- the gas-phase dissociation SnMe3(NHtBu)⁺ → SnMe3⁺ + NHtBu: ωB97M-V//ωB97X-D3(BJ) (remark: not checked against measurements) dissociation energy at 0 K 2.05 eV
- the gas-phase dissociation WCl2(NH2)⁺ → WCl2⁺ + NH2: ωB97M-V//ωB97X-D3(BJ) (remark: not checked against measurements; a ground state's spin is unsure) dissociation energy at 0 K 4.62 eV
- gas-phase dissociation HfCpBr2⁻ → HfCpBr + Br⁻: ωB97M-V//ωB97X-D3(BJ) (remark: not checked against measurements; a ground state's spin is unsure; spin-contaminated) dissociation energy at 0 K 2.03 eV
- breakup of the free negative ion CoOF2⁻ into CoF2⁻ and O fragments: ωB97M-V//ωB97X-D3(BJ) (remark: not checked against measurements; unsure, as CCSD(T) disagrees) dissociation energy at 0 K 3.90 eV
- gas-phase dissociation GeMe3(vinyl)⁺ → GeMe2(vinyl)⁺ + CH3: ωB97M-V//ωB97X-D3(BJ) (remark: not checked against measurements) dissociation energy at 0 K 0.63 eV
- gas-phase fragmentation of precursor ion Mn(OH)(CO)3⁺ to product ion Mn(CO)3⁺ and neutral OH: ωB97M-V//ωB97X-D3(BJ) (remark: not checked against measurements; far from the other functionals) dissociation energy at 0 K 3.66 eV
- gas-phase dissociation [(AlMe2Cl)2]⁻ (rearranged) → AlMe2Cl⁻ + AlMe2Cl: ωB97M-V//ωB97X-D3(BJ) (remark: not checked against measurements) dissociation energy at 0 K 1.38 eV
- NH2 neutral loss (CrO2Cl(NH2)⁻ → CrO2Cl⁻, gas phase): ωB97M-V//ωB97X-D3(BJ) (remark: not checked against measurements; unsure, as CCSD(T) disagrees; the double hybrid and the other functionals disagree) dissociation energy at 0 K 2.25 eV
- gas-phase dissociation Zr(OtBu)⁺ → Zr⁺ + OtBu: ωB97M-V//ωB97X-D3(BJ) (remark: not checked against measurements; an atom's spin-orbit lowering may be too small) dissociation energy at 0 K 5.58 eV
- the gas-phase dissociation SnCl3(OH)⁻ → SnCl2(OH)⁻ + Cl: ωB97M-V//ωB97X-D3(BJ) (remark: not checked against measurements) dissociation energy at 0 K 2.03 eV
- OH neutral loss (AlCl(OH)2⁻ → AlCl(OH)⁻, gas phase): ωB97M-V//ωB97X-D3(BJ) (remark: not checked against measurements) dissociation energy at 0 K 3.79 eV
- gas-phase dissociation AlCl(NHtBu)⁻ → AlCl⁻ + NHtBu: ωB97M-V//ωB97X-D3(BJ) (remark: not checked against measurements) dissociation energy at 0 K 3.84 eV